{"compound": "amorphous InGaZnO4 of low density (5.53 g/cm³)", "system": "O atom (bonded to 1 In, 2 Ga and 1 Zn; 3.46 Å from the defect) at an O vacancy holding two H (charge +2; as one H on metal and a hydroxyl; the missing O was bonded to 1 In and 2 Ga; nearest metals Ga at 1.7 Å, In at 2.2 Å, Ga at 2.5 Å, Zn at 3.0 Å and Ga at 3.5 Å)", "method": "DFT (r2SCAN)", "remark": "not checked against measurements; a learned potential made the glass; without the cell's charged background, about 0.2 eV higher per unit of positive charge; with the core hole its sign may differ", "initial-state O 1s binding energy relative to the average for oxygen in the defect-free film [eV]": 0.52, "initial-state chemical shift of the O 1s XPS binding energy from the same atom's defect-free value [eV]": 0.13}